Calculated properties

- FeCoPI (Pmm2): r2SCAN+rVV10 density of states within about 0.2 eV of the Fermi level 0.515 states/eV per atom, mean Fermi velocity 3.201 10⁵ m/s
- LaYAgZn (P4mm): PET-MAD-S 1.6 (machine-learned potential) lowest optical phonon at the zone centre (negative if imaginary) 71.17 cm⁻¹
- TiGa2Al3 (P-4m2): DFT-HSE06 density of states within about 0.4 eV of the Fermi level 0.332 states/eV per atom
- Ba3SrTa2O9 (P63/m): DFT (LDA) theoretical widest gap near the Fermi level 3.990 eV, theoretical gap between filled and empty levels 3.990 eV